Simulation summary

1. gas-phase reaction WCl6 + H2O → WCl5(OH) + HCl: PBE0-D3(BJ) absolute value of the TS imaginary frequency 697 1/cm, interatomic distance between oxygen and hydrogen in the transition state, for the bond that breaks 1.207 Å, interatomic distance between tungsten and chlorine in the transition state, for the bond that breaks 3.169 Å, Cl···H separation in the TS structure for the nascent bond 1.508 Å, W···O separation in the TS structure for the nascent bond 2.056 Å
2. gas-phase reaction Si(NHEt)(NMe2)3 → Si(NH2)(NMe2)3 + C2H4: PBE0-D3(BJ) absolute value of the TS imaginary frequency 877 1/cm, interatomic distance between carbon and hydrogen in the transition state, for the bond that breaks 1.762 Å, interatomic distance between nitrogen and carbon in the transition state, for the bond that breaks 1.563 Å, N···H separation in the TS structure for the nascent bond 1.128 Å
3. gas-phase reaction SnMe3(NiPr2) → SnMe3(NHiPr) + propene: PBE0-D3(BJ) absolute value of the TS imaginary frequency 1199 1/cm, interatomic distance between carbon and hydrogen in the transition state, for the bond that breaks 1.655 Å, interatomic distance between nitrogen and carbon in the transition state, for the bond that breaks 1.552 Å, N···H separation in the TS structure for the nascent bond 1.164 Å
4. gas-phase reaction GeH3(CF3) → GeH2 + CHF3: PBE0-D3(BJ) absolute value of the TS imaginary frequency 1047 1/cm, interatomic distance between germanium and hydrogen in the transition state, for the bond that breaks 1.559 Å, interatomic distance between germanium and carbon in the transition state, for the bond that breaks 2.440 Å, C···H separation in the TS structure for the nascent bond 1.585 Å
5. gas-phase reaction SiH3(NHEt) → SiH2 + EtNH2: PBE0-D3(BJ) absolute value of the TS imaginary frequency 1560 1/cm, interatomic distance between silicon and hydrogen in the transition state, for the bond that breaks 1.620 Å, interatomic distance between silicon and nitrogen in the transition state, for the bond that breaks 1.867 Å, N···H separation in the TS structure for the nascent bond 1.377 Å
6. gas-phase reaction Sn(OEt)4 → SnH(OEt)3 + MeCHO: PBE0-D3(BJ) absolute value of the TS imaginary frequency 716 1/cm, interatomic distance between carbon and hydrogen in the transition state, for the bond that breaks 1.573 Å, interatomic distance between tin and oxygen in the transition state, for the bond that breaks 2.235 Å, Sn···H separation in the TS structure for the nascent bond 1.866 Å
7. the gas-phase reaction SrCp2 + H2O → SrCp(OH) + CpH: PBE0-D3(BJ) absolute value of the TS imaginary frequency 629 1/cm, interatomic distance between oxygen and hydrogen in the transition state, for the bond that breaks 1.442 Å, interatomic distance between strontium and carbon in the transition state, for the bond that breaks 3.016 Å, C···H separation in the TS structure for the nascent bond 1.264 Å, Sr···O separation in the TS structure for the nascent bond 2.286 Å
8. gas-phase reaction Rh(iPr-amd)(chd) + NH3 → Rh(NH2)(chd) + HiPr-amd, chd: 1,3-cyclohexadiene, iPr-amd: N,N'-diisopropylacetamidinato: PBE0-D3(BJ) absolute value of the TS imaginary frequency 1177 1/cm, interatomic distance between nitrogen and hydrogen in the transition state, for the bond that breaks 1.297 Å, interatomic distance between rhodium and nitrogen in the transition state, for the bond that breaks 3.070 Å, N···H separation in the TS structure for the nascent bond 1.276 Å, Rh···N separation in the TS structure for the nascent bond 2.065 Å